Calculated properties

CdHgZnSe3 [#156], using the CdHgZnS3 cell parameters; HSE06; calculated direct band gap: 1.000 eV
wurtzite MgTe; PBE0; calculated direct band gap: 3.955 eV [lab value: band gap 3.49 eV (β, wurtzite, direct)]
CF4 [#43]; HSE06+D3; calculated direct band gap: 11.74 eV
Cu4P3S4 [#2], biaxial ε∥ = -2.4%, (001) plane; B1WC; calculated direct band gap: 2.286 eV
BiSb3P4O4 [#1]; HSE06+D3(BJ); calculated direct band gap: 1.091 eV
CeNF [R-3m], on the lattice of ThNF; sX-LDA; calculated direct band gap: 2.299 eV
ordered BiIn0.5Ga0.5CO [#156], using the Y2InGaC2O2 cell parameters; WC; calculated direct band gap: 1.148 eV
Mg3Sn4GeO8 [Pm]; r²SCAN0; calculated direct band gap: 2.322 eV